O-precovered Ru(0001) (0.25 ML, hcp sites, 2×2), Ti atom (in Br3Ti; bonded to 3 Br, and to O and 2 Ru of the surface) of reacted TiBr4 (split into Br3Ti (on O and Ru) and Br (on Ru)), coverage 0.99 per nm² by RPBE ΔSCF on r2SCAN+rVV10 geometries (remark: its lab check passed, but had no case like this; its calibration, in a metal, may not carry over; other products may be lower; less sure for a transition metal in a compound) => core-level Ti 2p3/2 binding energy (from the Fermi level, calibrated to one measured line) 455.05 eV
amorphous gallium-zinc oxide (1:5 Ga:Zn), O atom (neighbours Ga at 1.81 Å (which has 4 O), Zn at 1.95 Å (4 O), Zn at 1.95 Å (4 O); 3.22 Å from the defect) at an O vacancy (charge 0; the missing O was bonded to 1 Ga and 3 Zn; nearest metals Zn at 1.4 Å, Zn at 1.8 Å, Zn at 1.9 Å, Ga at 3.0 Å and Zn at 3.4 Å) by HSE06 ΔSCF on r2SCAN geometries (remark: not checked against measurements; a learned potential made the glass; includes a lasting rearrangement of the glass) => core-level O 1s binding-energy shift (relative to its element's mean in the defect-free film) -0.46 eV